DFT results

TaVRhIr (#119) by r2SCAN => cell volume per atom 14.8 A^3/atom
Na₂LiTaS₄ (#111) by r2SCAN+rVV10 => cell volume per atom 35.1 A^3/atom
CuAu-ordered InGaSb₂ (#115) by r2SCAN+rVV10 => cell volume per atom 31.5 A^3/atom
Co₂GaSe₄ (#227) by r2SCAN => cell volume per atom 19.0 A^3/atom